First-principles data

formula  space group  case  functional  remark  S at carrier concentration 1e+18 cm⁻³ and T = 600 K [μV K⁻¹]  S at carrier concentration 1e+19 cm⁻³ and T = 600 K [μV K⁻¹]  S at carrier concentration 1e+20 cm⁻³ and T = 600 K [μV K⁻¹]  S at carrier concentration 1e+21 cm⁻³ and T = 600 K [μV K⁻¹]
triclinic C18H15AgN4O4  P-1, #2  hole carriers  HSE06+SOC  The holes are so heavy that they may hop rather than move in bands, which the calculation assumes  719  521  322  111